Computed values

Task: estimate the r²SCAN result for Cl on N's site in wurtzite GaN (P63mc) (charge +2) (remark: such values missed their lab check, which had only other elements).
Answer: Ga 2p binding energy shift from the defect-free crystal in the initial-state approximation, for one atom 2.4 Å from the defect centre (lower value of 2 site types at this distance) 1.46 eV and mean Ga 2p BE shift vs. defect-free bulk in the initial-state approximation (3 atoms 2.4 Å from the defect centre, higher-valued of 2 groups at this distance) 1.55 eV

Task: estimate the r²SCAN result for a substitutional zinc impurity at the gallium site next to the hydrogen interstitial in β-Ga2O3 (C2/m) (charge state 0, at the Ga site coordinated by 4 O at 1.84–1.87 Å) (remark: such values missed their lab check, which had only other elements).
Answer: initial-state chemical shift of the gallium 2p binding energy for one atom 2.5 Å from the centre of the defect, referenced to the perfect lattice 0.30 eV, initial-state chemical shift of the gallium 2p binding energy for one atom 2.8 Å from the centre of the defect, referenced to the perfect lattice 0.22 eV, initial-state chemical shift of the gallium 2p binding energy for one atom 2.9 Å from the centre of the defect, referenced to the perfect lattice 0.05 eV, initial-state chemical shift of the gallium 2p binding energy for one atom 3.0 Å from the centre of the defect, referenced to the perfect lattice 0.18 eV, initial-state chemical shift of the gallium 2p binding energy for one atom 3.7 Å from the centre of the defect, referenced to the perfect lattice 0.21 eV and initial-state chemical shift of the gallium 2p binding energy for one atom 3.8 Å from the centre of the defect, referenced to the perfect lattice -0.24 eV

Task: estimate the r²SCAN result for a substitutional boron impurity at the arsenic site in ZB GaAs (net charge 0 e) (remark: such values missed their lab check, which had only other elements; one k-point can split like atoms by about 0.3 eV).
Answer: mean initial-state Ga 2p binding energy shift of 3 atoms at 2.1 Å from the defect centre, relative to the pristine crystal -0.53 eV, initial-state chemical shift of the gallium 2p binding energy for one atom 3.3 Å from the centre of the defect, referenced to the perfect lattice 0.74 eV and mean initial-state Ga 2p binding energy shift of 2 atoms at 4.3 Å from the defect centre, relative to the pristine crystal -0.11 eV

Q: What does r²SCAN give for a substitutional iridium impurity at the gallium site in InGaZnO4 (P2/m) (Ga/Zn row ordering, q = +2) (remark: such values missed their lab check, which had only other elements)?
A: The initial-state chemical shift of the gallium 2p binding energy for one atom 3.2 Å from the centre of the defect, referenced to the perfect lattice is 0.94 eV, the mean initial-state Zn 2p binding energy shift of 2 atoms at 3.2 Å from the defect centre, relative to the pristine crystal is 0.90 eV, the mean initial-state Ga 2p binding energy shift of 2 atoms at 3.4 Å from the defect centre, relative to the pristine crystal is 0.94 eV, the Zn 2p BE(defective) − BE(pristine), initial state only, 2-atom mean for the lower-valued of 2 kinds of site at 3.4 Å from the defect centre is 1.00 eV, the mean Zn 2p BE shift vs. defect-free bulk in the initial-state approximation (2 atoms 3.4 Å from the defect centre, higher-valued of 2 groups at this distance) is 1.13 eV and the initial-state chemical shift of the indium 3d binding energy for one atom 3.7 Å from the centre of the defect, referenced to the perfect lattice is 0.55 eV.